Simulation summary

At the HSE06+D3 level, Ga7AlSe5S3 [#156] (under 3 GPa) shows a unit cell dimension a of 3.636 angstrom, a c of 30.63 angstrom, a crystallographic density D_x of 4.763 g/cm3, an avg. NN distance r_NN of 2.384 angstrom, a smallest first-neighbour distance of sulfur of 2.333 angstrom and a distance from sulfur to the furthest atom in its first coordination sphere of 2.340 angstrom.